DFT results

crystal; space group; case; method; remark; mean radial shift ⟨Δr⟩ of the defect's first neighbours (negative if inward) [Å]; largest atomic shift in the host crystal [Å]
Ag3Hf; P4/nmm, #129; neutral Hf vacancy, 32-atom cell; r²SCAN; -; -0.074; 0.304
Al3NP2; P3m1, #156; neutral N vacancy (4-fold site), 36-atom cell; r²SCAN; -; 0.085; 0.408
As3Ga8Sb5; P1, #1; neutral Ga vacancy (site 6 of 8), 32-atom cell; r²SCAN; -; -0.204; 0.281
GePt3Si3Ti; Pm, #6; neutral Ge on the Si site (next to 5 Pt, 2 Si and 1 Ti), 32-atom cell; r²SCAN; -; 0.052; 0.101
CuGa2Ir2MnTi2; P-4m2, #115; neutral Ti on the Cu site, 32-atom cell; r²SCAN; -; 0.006; 0.092
CaLa2Zn; P4/mmm, #123; neutral La vacancy, 32-atom cell; r²SCAN; -; -0.052; 0.231
GaIn5N6; Cm, #8; neutral N vacancy (site 1 of 6), 36-atom cell; r²SCAN; -; -0.075; 0.086
Al2Co2Ni3; C2/m, #12; neutral Ni vacancy (next to 4 Al, 5 Co and 3 Ni), 28-atom cell; PBEsol; -; -0.028; 0.134
C4Mo2SiTi; P3m1, #156; neutral Ti vacancy, 32-atom cell; r²SCAN; -; 0.058; 0.197
SeTe5Zn6; Pm, #6; neutral Te vacancy (site 1 of 5), 24-atom cell; r²SCAN; -; -0.269; 1.026
Pd3AgCu2; P-3m1; neutral Pd-on-Ag antisite, 54-atom cell; r²SCAN; -; -0.011; 0.014
Nb4MoCN4; P3m1; neutral C vacancy, 40-atom cell; r²SCAN; -; 0.010; 0.045
Ag8SeTe3; P1, #1; neutral Ag vacancy (next to 3 Ag, 1 Se and 3 Te), 24-atom cell; r²SCAN; -; -0.148; 1.913
Ge2Si6TaTi3; C222, #21; neutral Si vacancy (14-fold site), 24-atom cell; r²SCAN; -; -0.030; 0.106
MgVCo2; P4/mmm; neutral V vacancy, 32-atom cell; r²SCAN; doubtful; 0.010; 0.084
Al2GaRu3; Cmmm, #65; neutral Ga on the Al site, 24-atom cell; r²SCAN; -; -0.009; 0.022
C5NbSi4; P3m1, #156; neutral Si vacancy (site 4 of 4), 70-atom cell; r²SCAN; -; 0.224; 0.243
Co4PtNi3; Pmma; neutral Pt-on-Co antisite (site 1 of 2), 32-atom cell; r²SCAN; -; 0.045; 0.092
BiSb2ScTe6; Cm, #8; neutral Sb vacancy (site 1 of 2), 30-atom cell; r²SCAN+D3(BJ); -; 0.022; 0.200
PtCu2Al; P4/mmm; neutral Al-on-Pt antisite, 32-atom cell; r²SCAN; -; -0.011; 0.078
C6NbTa5; P-3m1, #164; neutral C vacancy (site 2 of 3), 48-atom cell; r²SCAN; -; 0.033; 0.046
Ga2InTi5; I4/mcm, #140; neutral Ti on the Ga site, 32-atom cell; r²SCAN; -; 0.013; 0.082
In7GaAs5Sb3; R3m; neutral As vacancy (site 3 of 5), 48-atom cell; r²SCAN; -; -0.347; 0.644
AlIn3P2Sb2; Amm2, #38; neutral P on the Sb site (next to 4 In), 32-atom cell; HSE06; -; -0.184; 0.188
GaTaO4; I41md; neutral O vacancy (next to 2 Ga and 1 Ta), 48-atom cell; HSE06; -; -0.170; 0.786
NaZnP; P63/mmc; neutral Na vacancy, 24-atom cell; r²SCAN; -; -0.023; 0.094
Al3NiPt4Y2; P-4m2, #115; neutral Al vacancy (8-fold site), 30-atom cell; r²SCAN; -; -0.010; 0.099
ZrTaSeTe3; P3m1; neutral Ta-on-Zr antisite, 24-atom cell; r²SCAN+D3(BJ); -; -0.066; 0.093
GeSe2SnY4; I-4m2, #119; neutral Ge vacancy, 32-atom cell; r²SCAN; -; 0.111; 0.138
scheelite-type yttrium vanadate; -; neutral vanadium on the Y site, 24-atom cell; r²SCAN; -; -0.043; 0.147
BaLaF5; C2/c; neutral La-on-Ba antisite, 28-atom cell; HSE06; -; -0.093; 0.337
C3Ga2Hf8N3; P-3m1, #164; neutral Hf vacancy (next to 3 N), 48-atom cell; r²SCAN; -; 0.110; 0.466